{"formula": "orthorhombic NiMgEr", "sg": "Cmcm, no. 63", "xc": "r²SCAN", "average volume per atom [Å^3/atom]": 20.4}
{"formula": "Li3SbS4", "sg": "Pmn21", "xc": "a calculation of effective masses (r²SCAN on HSE06+D3's structure, without spin-orbit coupling)", "splitting between the top two valence bands at the VBM [eV]": 0.01}
{"formula": "orthorhombic Lu2SrO4", "sg": "Pnma, no. 62", "xc": "r²SCAN", "ΔHf [eV/atom]": -3.62}
{"formula": "hexagonal Ti3AlN2", "sg": "P63/mmc, no. 194", "case": "no spin", "xc": "r²SCAN", "crystallographic density Dx [g/cm3]": 4.64, "cohesive energy (E_coh) [eV/atom]": 6.04, "density of states at the Fermi level [per eV per atom]": 0.50}
{"formula": "stannite GaZn2CuS4", "case": "neutral S vacancy (V(S))", "xc": "r²SCAN", "change in net magnetic moment per vacancy [μB]": 0.00}
{"formula": "monoclinic Cr3AgO8", "sg": "C2/m, no. 12", "xc": "r²SCAN+rVV10", "average volume per atom [Å^3/atom]": 12.9}
{"formula": "monoclinic Mo2P3", "sg": "C2/m, no. 12", "xc": "r²SCAN", "elongation of the Wulff shape": 1.09, "flatness of the crystal's equilibrium form": 1.216, "relative area of the most exposed facet family in the Wulff construction [%]": 33, "mean specific surface energy of the Wulff polyhedron [J/m2]": 1.40, "energy of formation of a 5 nm nanocrystal [eV/atom]": -0.356, "Wadell sphericity of the Wulff polyhedron": 0.90}
{"formula": "Bi24IrTe23Se24", "sg": "Cm", "xc": "r²SCAN+rVV10", "ΔHf [eV/atom]": -0.25}
{"formula": "orthorhombic PbTeSe3", "sg": "Pnma, no. 62", "xc": "r²SCAN+rVV10", "average volume per atom [Å^3/atom]": 29.9}
{"formula": "monoclinic PdGdKO3", "sg": "C2/m, no. 12", "xc": "HSE", "maximum local moment m_max [μB]": 6.86, "saturation magnetization [T]": 0.00, "magnetic energy difference ΔE = E_other − EFM (lowest-energy other order) [meV per magnetic atom]": -1}
{"formula": "triclinic MoSb2O6", "sg": "P-1, no. 2", "xc": "a fit to the RPA's screening (on r²SCAN's bands)", "screening parameter [Å⁻¹]": 1.31}
{"formula": "pyrochlore Sn2Bi2O7(210) surface", "xc": "r²SCAN", "remark": "may be polar", "E_surf [J/m2]": 1.24}
{"formula": "orthorhombic MoTa2Ti(010) surface", "sg": "Immm, no. 71", "xc": "the study of adsorption in HSE06+D4 (starting from r²SCAN's structures)", "HSE06-D4 Ead of H [eV]": -1.24}
{"formula": "rhombohedral GaLaO3", "sg": "R-3c, no. 167", "xc": "HSE", "ΔHf [eV/atom]": -2.79}
{"formula": "PrLuO3", "sg": "Pnma", "xc": "HSE", "remark": "4f levels left out", "theoretical energy gap [eV]": 6.17}
{"formula": "MnPt5Ge", "sg": "P4/mmm", "xc": "r²SCAN", "bulk modulus [GPa]": 211}
{"formula": "hexagonal Ga4Pd6Sr", "sg": "P-6m2, no. 187", "xc": "r²SCAN", "crystallographic density Dx [g/cm3]": 9.09, "energy relative to competing phases [meV per atom]": -5, "cohesive energy (E_coh) [eV/atom]": 4.18, "density of states at the Fermi level [per eV per atom]": 0.38}
{"formula": "tetragonal Cu2SrSb2(111) surface", "sg": "P4/nmm, no. 129", "xc": "r²SCAN+rVV10", "work function Φ [eV]": 4.14}
{"formula": "Heusler Co2FeGe", "sg": "Fm-3m", "case": "(110) surface", "xc": "r²SCAN", "remark": "on (110), N next to Co and Fe, H to Co", "ΔE‡_diss from NH3(g) (r²SCAN) [eV]": 0.23, "ΔE‡_diss(NH3*, r²SCAN) [eV]": 0.99, "r2SCAN transition-state energy for NH3 dissociation [eV]": 0.226}
{"formula": "Mg3CdSe4", "sg": "Pmn21", "xc": "G₀W₀@r²SCAN (with r²SCAN's spin-orbit coupling added)", "theoretical G0W0+SOC direct band gap [eV]": 3.76, "smallest vertical gap minus band gap by single-shot GW including spin-orbit effects [eV]": 0.00}
{"formula": "monoclinic Ga2Cu2TeS3", "sg": "C2, no. 5", "xc": "an optimally tuned hybrid (PBE-based)", "tuned SR EXX fraction [%]": 26.5, "second central moment of the Wannier function used in the tuning procedure [Å²]": 0.83}
{"formula": "Sn2O3", "sg": "P21/c", "xc": "r²SCAN+rVV10", "magnetic moment per atom [μB/atom]": 0.00}
{"formula": "hexagonal Fe6TiGe6", "sg": "P6/mmm, no. 191", "xc": "r²SCAN", "magnetic moment per atom [μB/atom]": 0.00}
{"formula": "tetragonal TaTmGe(001) surface", "sg": "P4/nmm, no. 129", "xc": "r²SCAN", "E_surf [J/m2]": 1.07}